Task: estimate the r2SCAN meta-GGA result for AgHgIS (Pmma).
Answer: energy of formation -0.34 eV/atom

Q: What does HSE06+D3(BJ) give for HfS8TiZr2 (P3m1)?
A: The calculated widest gap near the Fermi level is 0.990 eV and the calculated gap between filled and empty levels is 0.990 eV.

Task: estimate the HSE06 hybrid DFT result for a (110)-oriented film of AuGeLa2 (slab thickness of about 10 Å, indexed in the ordered cell, La atoms nearest the surface replaced with Lu).
Answer: work function 3.67 eV

Q: What does MS1 give for a (100) slab of AgBr4ClPb2 (C2/m) (t_film = 11.9 Å)?
A: The electron affinity is 4.17 eV.

Task: estimate the r2SCAN meta-GGA result for the point defect Va_O⁰ (next to 1 Mg and 3 Zn) in CdMgO3Zn (P63mc) (vs. pure elements, 48 atoms/cell).
Answer: defect formation energy 4.86 eV

Task: estimate the PBEsol+DMFT result for Mn3Se4Te2 (P3m1).
Answer: largest lasting moment of a d shell in the paramagnet 3.247 μB and largest instantaneous moment of a d shell 3.469 μB

Q: What does HSE06 hybrid DFT give for a (11-20) slab of BrHSSr (P63mc) (t_film = 4.7 Å)?
A: The ionization energy is 7.12 eV.

Q: What does HSE06 hybrid DFT give for S2SiSnY4 (I-4m2)?
A: The longitudinal speed of sound in a polycrystal is 5.351 km/s, the transverse speed of sound in a polycrystal is 3.181 km/s and the elastic Debye temperature is 361.1 K.

Q: What does DFT (PBEsol) give for the point defect Sb_Zn in Ba2Cl2O2Zn (C2/m) (substitution level 1/6)?
A: The net spin moment of the cell is 1 μB and the largest spin moment on one atom is 0.122 μB.

Task: estimate the r2SCAN meta-GGA result for the point defect Ge_Te in β-O3Te (substitution level 1/8).
Answer: lattice constant a 4.935 Å, lattice constant c 13.08 Å, mean distance from the doped site to its 6 nearest neighbours 1.873 Å and change in volume per atom -0.358 %

Task: estimate the r2SCAN+rVV10 result for a (110) slab of ordered W1.5Mo0.5Cr (P4/mmm) (t_film = 4.3 Å).
Answer: surface energy 3.57 J/m2

Q: What does HSEsol give for a (10-10) film of Zr8NO2 (about 12 Å thick (on the ordered crystal's own axes), with S for the outermost O)?
A: The density of states within about 0.2 eV of the Fermi level is 0.592 states/eV per atom.

Q: What does r2SCAN meta-GGA give for GeNTa3 (Cmcm)?
A: The lattice constant a is 3.335 Å, the lattice constant b is 10.47 Å and the lattice constant c is 8.172 Å.

Task: estimate the DD-PBE0 result for the point defect P_S in Cd3SSe2 (Cc) (substitution level 1/6) (remark: doubtful: the run may have ended in a false, metastable or unconverged electronic or spin state).
Answer: calculated widest gap near the Fermi level 1.070 eV, calculated gap between filled and empty levels 0.000 eV, net spin moment of the cell 0.500 μB and largest spin moment on one atom 0.143 μB

Q: What does HSE03 give for the point defect Sc_Pd⁰ in AgNi2PdSc4 (R-3m) (supercell of 32 atoms)?
A: The density of states within about 0.4 eV of the Fermi level is 0.611 states/eV per atom.

Q: What does DFT (PBEsol) give for InLaNi2 (Pmma)?
A: The lattice constant a is 5.201 Å, the lattice constant b is 4.059 Å, the lattice constant c is 7.087 Å, the density is 8.237 g/cm³, the mean distance to the nearest neighbour is 2.589 Å and the mean distance from La to its 13 nearest neighbours is 3.144 Å.

Task: estimate the r2SCAN meta-GGA result for the point defect Cu_W⁰ (12-fold site) in Al4CuRuW2 (Pmm2) (supercell of 32 atoms).
Answer: mean outward shift of the defect site's first shell of neighbours 0.000 Å and largest shift of a host atom 0.099 Å

Q: What does BEEF-vdW give for Ca substituting for Y in YRu2CP (C2/c) (1 in 6) (remark: doubtful: it includes the strain energy of another functional's geometry)?
A: The substitution energy is 1.01 eV.

Q: What does optB88-vdW give for Hf3Se8Ta (P-3m1)?
A: The density of states within about 0.4 eV of the Fermi level is 0.247 states/eV per atom.

Q: What does r2SCAN+SOC give for the point defect P_As in AsScTe (P4/nmm) (substitution level 1/8)?
A: The substitution energy is 0.15 eV.

Q: What does MACE-MPA-0+D3(BJ) (machine-learned potential) give for the point defect Te_Se (next to 1 In) in InSe3Y (P3m1) (substitution level 1/27)?
A: The substitution energy is 0.87 eV.

Q: What does HISS give for a (10-10) slab of Pt2Sc3Sn3 (P-62m) (t_film = 12.8 Å)?
A: The calculated band gap is 0.00 eV.

Q: What does r2SCAN+D3(BJ)-ATM give for a (100) slab of Br2Cl4Rb2Ti (I4/mmm) (t_film = 10.7 Å)?
A: The ionization energy is 7.00 eV.

Q: What does DFT (PBEsol) give for Co2GeNb2Si (P-4m2)?
A: The elastic Debye temperature is 515.0 K.